First-principles data

CaZn2AlSi (I-4m2), neutral Zn-on-Si antisite, 25-atom cell, from the pure elements by PET-OMAD-S (machine-learned potential) => energy of formation 0.03 eV